DFT results

According to HSE06, Cs₃F₅Zn in I4/mcm has a theoretical electronic band gap of 6.48 eV. According to r2SCAN, the (100) surface of LuNi4In in F-43m (remark: on (100), N next to Lu, H to Lu and Ni) has a r2SCAN activation energy for dissociation of adsorbed NH₃ of 0.74 eV and a NH₃ dissociation TS energy (r2SCAN) of -0.4 eV.